Simulation summary

Compound	Space group	Functional	Result
KW6O14(PO4)2	Pm	r2SCAN+U	V/N 13.8 Å³ per atom
Hf2CoRh	P4/mmm	r2SCAN meta-GGA	400–700 nm absorption cross section per volume of a sphere in water in the small-particle limit 14 μm²/μm³; 700–1350 nm absorption cross section per volume of a sphere in water in the small-particle limit 7.3 μm²/μm³
HgCd2SeS2	Cmc21, No. 36	r2SCAN+rVV10	rigidity modulus 14.5 GPa; Young's modulus E 40.2 GPa; transverse contraction ratio 0.39; density 5.98 g/cm3; modulus of hydrostatic compression 59.3 GPa; elastic anisotropy index Aᵁ 0.28
CrB-type SrSi	Cmcm	r2SCAN meta-GGA	ε′(633 nm) 13; imaginary permittivity ε″ at 633 nm 7.7
YScB12	P4/mmm	r2SCAN meta-GGA	EFG Vzz (Y) 0.06 ×10²¹ V/m²; Y-site field-gradient asymmetry parameter 0.00; EFG Vzz (Sc) -0.12 ×10²¹ V/m²; Sc-site field-gradient asymmetry parameter 0.00; magnitude of the Sc quadrupole coupling constant 0.624 MHz; highest pure quadrupole resonance frequency of scandium 0.134 MHz
C14H16N2O6	P21/c, No. 14	r2SCAN+rVV10	calculated energy gap 3.14 eV
Ag2PdF4	P21/c, No. 14	r2SCAN meta-GGA	EFG Vzz (Ag) 3.34 ×10²¹ V/m²; Ag-site field-gradient asymmetry parameter 0.94
Zr4CuGe	P4/mcc, No. 124	r2SCAN meta-GGA	imaginary part of the dielectric constant due to interband transitions at 0.5 eV 86; imaginary part of the dielectric constant due to interband transitions at 0.75 eV 59; imaginary part of the dielectric constant due to interband transitions at 1 eV 40; imaginary part of the dielectric constant due to interband transitions at 1.25 eV 29; imaginary part of the dielectric constant due to interband transitions at 1.5 eV 22; imaginary part of the dielectric constant due to interband transitions at 2 eV 19
C16H14K2N6O5	C2, No. 5	r2SCAN+rVV10	calculated minimum direct band gap 3.49 eV
Sr5Mg4Ag	P4/mmm, No. 123	r2SCAN meta-GGA	L* value 79; CIELAB red-green coordinate a* -7; b* -5; colour coordinate C* (CIELAB) 8
HgBiSb	P21/m, No. 11	r2SCAN+rVV10	mean Bader charge on mercury atoms -0.11 e; mean Bader charge on bismuth atoms 0.12 e; mean Bader charge on antimony atoms -0.01 e
TiW4Cr	C2/m, No. 12	r2SCAN meta-GGA	unscreened plasma frequency 5.16 eV; RMS Fermi velocity 5.47 ×10⁵ m/s; λ × ρ0 11.0 ×10⁻¹⁶ Ω m²; lowest Drude plasma frequency 4.95 eV; maximum plasma energy ħω_p 5.37 eV; resistivity–mean free path product along the best axis 10.1 ×10⁻¹⁶ Ω m²
Sr3Pd2As3	Cmcm	r2SCAN+rVV10	mean Bader charge on strontium atoms 1.41 e; mean Bader charge on palladium atoms -0.66 e; mean Bader charge on arsenic atoms -0.97 e
Hf2ZrRh3	P4/mmm	r2SCAN meta-GGA	reflectance at 450 nm 36 %; reflectance at 550 nm 48 %; reflectance at 633 nm 52 %; reflectance at 650 nm 53 %
Mg2Mn3O8	R3m	r2SCAN+U shifted to the HSE06 gap	ordinary index no at 589 nm (E ⊥ c) 2.38; refractive index at 589 nm for light polarized along c 2.15
CsCdIrBr6	P312, No. 149	HSE06 hybrid DFT	calculated minimum direct band gap 3.46 eV; calculated band gap in the presence of spin-orbit coupling 3.25 eV; calculated smallest same-k valence-to-conduction gap with SOC 3.27 eV
Sr2PtCu3Ga4	P-4m2, No. 115	r2SCAN meta-GGA	DOS at EF 0.45 per eV per atom
C2H6N4S	P-1, No. 2	r2SCAN+rVV10	average Bader volume of C 7.8 Å3; average Bader volume of H 3.2 Å3; average Bader volume of N 17.3 Å3; average Bader volume of S 30.7 Å3
chromium diselenide	P63/mmc, No. 194	r2SCAN+rVV10 shifted to the HSE06 gap	calculated absorption edge offset above Eg 0.34 eV; E_onset (direct absorption, α = 10/μm) 0.78 eV; direct-transition absorption coefficient α(589 nm) 23 per μm; ideal solar cell efficiency for a 0.5 μm thick absorber with direct absorption only 7.2 %
YZr2N3	I4/mmm, No. 139	r2SCAN meta-GGA	average Bader volume of Y 12.0 Å3; average Bader volume of Zr 12.0 Å3; average Bader volume of N 13.6 Å3
MnCo3	I4/mmm, No. 139	r2SCAN meta-GGA	elastic tensor component C11 347 GPa; elastic tensor component C12 62.3 GPa; elastic tensor component C13 143 GPa; elastic tensor component C33 271 GPa; elastic tensor component C44 140 GPa; elastic tensor component C66 68.4 GPa
MnNbF6	P-1, No. 2	r2SCAN+U	elastic tensor component C24 14.2 GPa; elastic tensor component C25 -1.3 GPa; elastic tensor component C26 2.3 GPa; elastic tensor component C34 0.8 GPa; elastic tensor component C35 -3.6 GPa; elastic tensor component C36 1.1 GPa
SrMg2Au2In	P-3m1	r2SCAN meta-GGA	position of the reflectivity dip 660 nm; dip reflectance 59 %
CuGaIBr3	P1	r2SCAN+rVV10	enthalpy of formation -0.67 eV atom⁻¹